Simulation summary

[DFT (r2SCAN)] Hf4AgZn (P4/mmm, tetragonal): E_form = -0.15 eV per atom